Simulation summary

We ran r²SCAN+rVV10 on Sn₃F₈ (tritin octafluoride) (P2₁/c, No. 14) and found that its second-order elastic constant C11 is 34.4 GPa, its second-order elastic constant C12 is 19.7 GPa, its second-order elastic constant C13 is 24.3 GPa, its second-order elastic constant C22 is 61.2 GPa, its second-order elastic constant C23 is 26.5 GPa and its second-order elastic constant C33 is 82.4 GPa.

When FrCoVF6 (C2/m) is calculated with r²SCAN+U, the mean Bader atomic volume of francium is 41.3 Å³, the mean Bader atomic volume of cobalt is 9.1 Å³, the mean Bader atomic volume of vanadium is 7.7 Å³ and the mean Bader atomic volume of fluorine is 14.4 Å³.

We ran r2SCAN meta-GGA on Cs1 Ga1 O8 Se2 (C2/m, No. 12) and found that its hole effective mass along [010] is 1.6 m0 and its hole effective mass at 7 degrees from the crystallographic a direction is 9.1 m0.

When Co3 Y2 (Cmce, No. 64) is calculated with r2SCAN meta-GGA, the log-log slope of magnetic moment versus volume is 0.95 and the bulk modulus B is 89.9 GPa.

When CsAlF₄ (cesium tetrafluoroaluminate) (P6̄2m, No. 189) is calculated with r2SCAN meta-GGA, the second-order elastic constant C11 is 58.1 GPa, the second-order elastic constant C12 is 19.4 GPa, the second-order elastic constant C13 is 20.4 GPa, the second-order elastic constant C33 is 143 GPa and the second-order elastic constant C44 is 21.8 GPa.

When Na2 Np1 O6 U1 (P2₁/c, No. 14) is calculated with r²SCAN+U, the main component Vzz of the EFG tensor at Na is -0.76 ×10²¹ V/m², the asymmetry parameter of the electric field gradient at Na is 0.10, the Na NQCC (absolute value) is 1.90 MHz and the highest nuclear quadrupole resonance frequency of sodium is 0.951 MHz.

When Na2CdSnBr6 (R3) is calculated with r²SCAN+rVV10 shifted to the HSE06 gap, the direct-transition absorption onset at α = 1 × 10⁴ cm⁻¹ is 3.39 eV, the calculated onset energy in excess of the band gap Eg is 0.33 eV, the direct-transition absorption onset at α = 10 × 10⁴ cm⁻¹ is 3.43 eV, the α_dir(589 nm) is 0.00 per μm and the maximum theoretical PV efficiency for a 0.5-micrometer-thick absorber (direct absorption only) is 1.6 %.

We ran r²SCAN+rVV10 on Eu1 Fr1 S4 Si1 (P2₁2₁2₁, No. 19) and found that its net spin moment is 0.86 Bohr magnetons per atom.

When V4Rh5Sb5 (I-4) is calculated with r2SCAN meta-GGA, the ab-plane hole mass is 3.7 m0 and the effective hole mass along the crystallographic c axis is 0.99 m0.

When Cr2 O8 Ti1 (C2/c, No. 15) is calculated with r²SCAN+rVV10, the bandgap pressure coefficient αP is -11.9 meV/GPa, the calculated V(dE_g/dV) is 0.14 eV, the calculated slope of the minimum direct gap vs. ln(V/V0) is 0.26 eV and the bulk modulus B is 12.1 GPa.

When Ca2NiRuO6 (C2/m) is calculated with r²SCAN+U, the log-log slope of magnetic moment versus volume is 0.01 and the bulk modulus B is 152 GPa.

We ran r²SCAN+rVV10 shifted to the HSE06 gap on Np1 Pu3 Rb3 S8 (R3̄m, No. 166) and found that its calculated onset energy in excess of the band gap Eg is 0.24 eV, its direct-transition absorption onset at α = 10 × 10⁴ cm⁻¹ is 2.43 eV, its α_dir(589 nm) is 2.7 per μm and its maximum theoretical PV efficiency for a 0.5-micrometer-thick absorber (direct absorption only) is 18.3 %.

When PuMn2 (R-3m) is calculated with r2SCAN meta-GGA, the modulus of elasticity in shear is 49.5 GPa, the elastic modulus is 117 GPa, the Poisson's ratio (μ) is 0.18, the D_calc is 10.8 g/cm³, the bulk modulus B is 60.8 GPa and the elastic anisotropy index Aᵁ is 0.20. Experimentally, PuMn2 (Cu2Mg type, Fd-3m) has a density of 11.95 g/cm³ (X-ray).

We ran r2SCAN meta-GGA on Ba2 Cu1 P3 Zn2 (P6₃/mmc, No. 194) and found that its n-type DOS effective mass is 1.5 m0, its effective density of states in the conduction band at 300 K is 4.6e+19 per cm³, its E_CB2 − E_CB1 is 0.00 eV, its valence-band hole effective mass is 0.43 m0, its hole density-of-states effective mass is 0.95 m0 and its effective DOS Nv (T = 300 K) is 2.3e+19 per cm³.

We ran r2SCAN meta-GGA on Nb₅Si₃ (pentaniobium trisilicide) (I4/mcm, No. 140) and found that its modulus of elasticity in shear is 113 GPa, its elastic modulus is 285 GPa, its Poisson's ratio (μ) is 0.26, its D_calc is 7.13 g/cm³, its bulk modulus B is 200 GPa and its elastic anisotropy index Aᵁ is 0.17. Experiment gives it a Young's modulus of 330 GPa and a density of 7.16 g/cm³.

We ran r²SCAN+rVV10 on Ca3BiTe (Cmce) and found that its distance between the nearest calcium and tellurium atoms is 3.07 Å and its distance between the nearest calcium and bismuth atoms is 3.22 Å.

When TaNb6W3 (P21/m) is calculated with r2SCAN meta-GGA, the distance between the nearest niobium and tungsten atoms is 2.77 Å, the distance between nearest niobium atoms is 2.82 Å and the distance between the nearest tantalum and niobium atoms is 2.83 Å.

We ran r2SCAN meta-GGA on Fe1 Ir1 Sc4 (C2/c, No. 15) and found that its modulus of the Sc atomic spin moment with SO coupling is 0.26 μB and its modulus of the Fe atomic spin moment with SO coupling is 2.04 μB.

We ran r2SCAN meta-GGA on orthorhombic perovskite PrRhO₃ and found that its K0 is 198 GPa.

When F2 Na1 O2 V1 (P2₁, No. 4) is calculated with r²SCAN shifted to the HSE06 gap, the direct-transition absorption onset at α = 1 × 10⁴ cm⁻¹ is 4.45 eV, the calculated onset energy in excess of the band gap Eg is 0.59 eV, the direct-transition absorption onset at α = 10 × 10⁴ cm⁻¹ is 4.47 eV, the α_dir(589 nm) is 0.00 per μm and the maximum theoretical PV efficiency for a 0.5-micrometer-thick absorber (direct absorption only) is 0.0 %.

We ran r²SCAN+rVV10 shifted to the HSE06 gap on Cr1 Pd1 Rb2 S4 (Fddd, No. 70) and found that its calculated onset energy in excess of the band gap Eg is 0.24 eV, its direct-transition absorption onset at α = 10 × 10⁴ cm⁻¹ is 1.93 eV, its α_dir(589 nm) is 10 per μm and its maximum theoretical PV efficiency for a 0.5-micrometer-thick absorber (direct absorption only) is 26.6 %.

We ran r2SCAN meta-GGA on L12 LaPd₃ (Pm3̄m, No. 221) and found that its distance between the nearest lanthanum and palladium atoms is 2.97 Å.

We ran r²SCAN+rVV10 on Br4 Cs1 Cu1 Sr1 (P2₁/m, No. 11) and found that its formation energy relative to the convex hull is 15 meV atom⁻¹, its E_coh per atom is 3.56 eV per atom and its D_calc is 4.47 g/cm³.

We ran r2SCAN meta-GGA on Ce2 O1 S2 (Pnma, No. 62) and found that its electron band mass is 1.30 m0.

When Ba2AuIn7 (P-4m2) is calculated with r2SCAN meta-GGA, the main component Vzz of the EFG tensor at Ba is -2.71 ×10²¹ V/m², the asymmetry parameter of the electric field gradient at Ba is 0.69, the Ba NQCC (absolute value) is 15.5 MHz and the highest nuclear quadrupole resonance frequency of barium is 8.33 MHz.

We ran r2SCAN meta-GGA on Pd3Bi2Sb (Cmcm) and found that its E_f is -0.34 eV per atom.

When Fe1 Ge1 Ti1 (Pnma, No. 62) is calculated with r2SCAN meta-GGA, the K0 is 142 GPa.

We ran r2SCAN meta-GGA on Gd2 O2 Os1 P2 Ru1 (P4̄m2, No. 115) and found that its reflectance at a wavelength of 450 nm is 38 %, its reflectance at a wavelength of 550 nm is 43 %, its reflectance at a wavelength of 633 nm is 44 % and its reflectance at a wavelength of 650 nm is 43 %.

We ran r2SCAN meta-GGA on YHfNi (P4/nmm) and found that its plasma frequency ωp is 3.23 eV, its root mean square (RMS) electron velocity on the Fermi surface is 2.94 ×10⁵ m/s, its ρ0 × λ is 14.5 ×10⁻¹⁶ Ω m², its lowest plasma frequency ωp is 3.02 eV, its maximum plasma frequency is 3.33 eV and its product of bulk resistivity and mean free path (ρ0λ) along the optimal axis is 13.9 ×10⁻¹⁶ Ω m².

When In2 Sr1 Y2 (P4/mbm, No. 127) is calculated with r2SCAN meta-GGA, the mean Bader atomic volume of strontium is 23.4 Å³, the mean Bader atomic volume of yttrium is 20.3 Å³ and the mean Bader atomic volume of indium is 43.4 Å³.

We ran r2SCAN meta-GGA on Y6MgSn2S14 (P3) and found that its r2SCAN gap without SOC is 2.26 eV.

When C5H4NI (Fdd2) is calculated with r²SCAN+rVV10, the 2p orbital population per C atom (occupied states) is 2.8, the C 2p-band center vs. VBM (occupied states) is -4.50 eV, the 1s orbital population per H atom (occupied states) is 0.7, the H 1s-band center vs. VBM (occupied states) is -5.63 eV, the 2p orbital population per N atom (occupied states) is 3.6 and the N 2p-band center vs. VBM (occupied states) is -3.34 eV.